At the hybrid DFT (HSE06) level, an N atom (bonded to 1 H at 1.02 Å, 1 Si at 1.71 Å and 1 Ga at 1.89 Å; 3.9 Å from the defect's centre; 1.2 Å into the amorphous Si3N4 from the interface at the metal face (0001) of Al0.25Ga0.75N) at interstitial H (charge -1; 0.9 Å into the amorphous Si3N4 from the interface at the metal face (0001) of Al0.25Ga0.75N) in a stack of Si₃N₄/Al₀.₂₅Ga₀.₇₅N stack with interfaces on the polar Al₀.₂₅Ga₀.₇₅N faces (remark: one small model of the interface; a bond of the stack has broken) shows a ground-state intrinsic atomic orbital charge q_IAO of N of -1.00 e.

According to hybrid DFT (HSE06), an N atom (bonded to 3 Si at 1.85 to 1.87 Å and 1 Se at 1.93 Å; bonded to the added Se; 3.4 Å into the amorphous Si3N4 from the interface) at an N dangling bond (backed by two Si) with Se in place of the N (charge +2; 5.3 Å into the amorphous Si3N4 from the interface) in a stack of SiO₂/Si₃N₄ stack (remark: one small model of the interface) has a ground-state intrinsic atomic orbital charge q_IAO of N of -0.94 e.